Task: estimate the r2SCAN on PBEsol geometries result for Zr lattice sites left vacant at random in orthorhombic zirconium silicide ZrSi (space group Cmcm) (concentration 12% on the zirconium sublattice, 6.2 per 100 sites overall).
Answer: g(EF), electronic density of states per atom at the Fermi level 0.40 states/(eV atom)

Q: What does ωB97M-V//ωB97X-D3(BJ) give for gaseous Rh(O2CH) (name: (formato)rhodium)?
A: The ground-state spin multiplicity (2S + 1) is 3.

Q: What does r2SCAN-D4//ωB97X-D3(BJ) give for gaseous AlF2(NH2) (name: amidodifluoroaluminium) (remark: not checked against measurements)?
A: The adiabatic IE is 10.04 eV, the adiabatic electron affinity is 0.44 eV and the first VDE of the corresponding monoanion is 1.37 eV.

Task: estimate the LAK result for ZrCu2P2 (space group P-3m1) (r2SCAN structure).
Answer: ρ₀λ product along a (constant mean free path approximation) 55.9 ×10⁻¹⁶ Ω m², c-axis ρ₀λ figure of merit in the constant-mean-free-path approximation 33.8 ×10⁻¹⁶ Ω m² and ρλ (constant λ, from direction-averaged σ) 45.9 ×10⁻¹⁶ Ω m²